compound & method & remark & result \\
\hline
junction between Al$_{0.75}$In$_{0.25}$N and gallium nitride, strained to In$_{0.1875}$Ga$_{0.8125}$N (10$\bar{1}$0) & HSE06+SOC & - & calculated E$_{g}$(Al0.75In0.25N) 3.29 eV; calculated E$_{g}$(GaN) 2.86 eV \\
junction between Ge$_{0.1875}$Si$_{0.8125}$ and Si$_{0.0625}$Ge$_{0.90625}$Sn$_{0.03125}$, strained to Si (110) & HSE06+SOC & a layer has next to no gap & calculated E$_{g}$(Ge0.1875Si0.8125) 0.955 eV \\